{"formula": "SnPt3S8", "case": "sheet", "xc": "HSEsol", "theoretical bandgap [eV]": 2.27}
{"formula": "2H-SnS2", "sg": "P-3m1", "case": "+1.6% biaxial strain in the (0001) plane", "xc": "PBE0", "theoretical bandgap [eV]": 2.48, "experiment": "unstrained SnS2 (hexagonal, P-3m1): band gap = 2.22 eV (300 K)"}
{"formula": "CoAg2Al", "sg": "R-3m", "xc": "GGA-PBEsol", "theoretical bandgap [eV]": 0.00}
{"formula": "ordered PbHf0.5Zr0.5O3", "sg": "P4/mmm", "xc": "GW (G0W0@PBE)", "theoretical bandgap [eV]": 2.67}